* ordered Hf0.5Zr0.5O2 (space group Pc), nearest-neighbor N_O–Mg_Hf pair, -1 charge state, polar o-phase, Hf and Zr ordered on alternate (001) planes, O site with O–Hf = 2.04–2.14 Å (×2) and O–Zr = 2.17 Å (×1): r2SCAN q_Bader(O) for one atom 3.0 Å from the defect center -1.32 e, O QTAIM charge (single atom, 3.1 Å from the defect centre, lower-valued of 2 site types there) -1.37 e, Bader charge of one O atom 3.1 Å from the defect center (higher value of the 2 types at that distance) -1.30 e, q_Bader(Zr) for one atom 3.2 Å from the defect center 2.65 e, q_Bader(O) for one atom 3.4 Å from the defect center -1.33 e, q_Bader(O) for one atom 3.7 Å from the defect center -1.33 e
* Cl-adsorbed InP(110) (θ = 4.1 Cl/nm², initially adsorbate-free surface), 1.47 nm² supercell: r2SCAN+rVV10 (remark: a rebuilt layer, which a real surface needn't reach) mean Bader charge before modification of surface In bonded to 1 Cl of the added atoms 0.90 e, Q_Bader (mean, after modification) of surface In bonded to 1 added Cl 1.10 e, average initial length of the In–P back bonds left unbroken by the modification, for surface In atoms that bond to 1 added Cl 2.533 angstrom, post-modification average In–P back-bond distance (unbroken bonds) at surface In sites with 1 added Cl 2.575 angstrom
* ordered Ga0.125Al0.875N (space group Cm), Fe_Ga center, alloy with an ordered atomic arrangement: r2SCAN with HSE06 band edges (remark: this method missed its lab check) lowest stable net charge -1 e
* the reaction SiHOCH(CH2N(CH3)2)(CH3)* → dmap* + SiH* on Ni/Si-terminated NiSi(010) (axes b < a < c), dmap: 1-dimethylamino-2-propoxide: rev-vdW-DF2 (remark: this method missed its lab check) activation energy from the adsorbed reactant 0.02 eV
* amorphous HfO2 with 6.7 OH per nm², reaction O-H* + Hf(NEtMe)4 → O-Hf(NEtMe)3* + HNEtMe (Hf(NEtMe)4 = tetrakis(ethylmethylamido)hafnium) at a full inhibitor layer of acetic acid (bound by AcOH + OH* → C2H3O2* + H2O; 6.7 per nm²), less one molecule per cell,, 1.19 nm² cell: optB88-vdW//r2SCAN+rVV10 (remark: not checked against measurements; a surface atom is drawn up, over an unknown barrier; from a constrained structure, not a true saddle; one patch of a glass that a learned potential made; the true top may be higher) ETS relative to the separated reactants -0.26 eV, shift of the transition-state energy by the inhibitor, inhibited less uninhibited surface, each at its best site 1.91 eV
* interstitial H in amorphous In-Ga-Zn oxide (In:Ga:Zn = 2:1:2), charge -1, with H bonded to Zn at 1.57 Å, and 2.74 Å from the nearest O: r2SCAN (remark: a learned potential made the glass; this method's wavenumbers just missed their lab check) frequency of the highest harmonic H mode 1680 1/cm, Bader charge of H -0.38 e
* additional Co atom in F-doped silica glass (SiOF) with 7% F, charge q = +1, average of all cells: DD-PBE0 on r2SCAN geometries (remark: not checked against measurements; the glass is a bond-switching model) diffusion barrier for 10 Å of travel starting at the global-minimum site 0.56 eV
* amorphous indium gallium oxide with an atomic In:Ga ratio of 1:1, O atom (bonded to 2 In and 2 Ga; 2.85 Å from the defect) at an O vacancy (charge +2; the missing O was bonded to 2 In and 1 Ga; nearest metals In at 2.2 Å, In at 2.4 Å, Ga at 2.8 Å, Ga at 3.1 Å and Ga at 3.4 Å): r2SCAN (remark: such values missed their lab check; a learned potential made the glass; includes a lasting rearrangement of the glass) ¹⁷O C_Q 3.69 MHz, EFG asymmetry parameter η 0.27